Simulation summary

crystal, system, theory, remark, result
amorphous SiO2 with 4.1 OH per nm², "Si atom (in H8NSi3; bonded to 2 H and N, and to O of the surface) of the adsorbed product of the step O-H* + SiH3(NSi2H6) → O-SiH2(NSi2H6)* + H2, coverage 0.69 per nm²", r2SCAN on r2SCAN+rVV10 geometries, "one small patch, and a learned potential made the glass; the surface is metastable, as it has a lower form; the product may have lower forms", "Bader atomic charge q(Si) in the electronic ground state 2.91 e; final-state Bader charge of Si, including the core-hole charge 2.54 e; adsorbate's uptake of Bader electrons in response to core ionisation (overstates the charge transfer) 0.21"
bare Si(100) p(2×2) surface with tilted dimers, "surface Si atom (bonded to 3 Si, and to Si of the adsorbate; 0.3 Å below the adsorbate-free surface's top heavy atom) beside reacted SiMe2Cl2 (split into C2H6ClSi (on Si) and Cl (on Si)), adsorbed at a surface density of 0.85 × 10¹⁴ per cm²", r2SCAN on r2SCAN+rVV10 geometries, other products may be lower, "Bader atomic charge q(Si) in the electronic ground state 0.10 e; final-state Bader charge of Si, including the core-hole charge -1.47 e"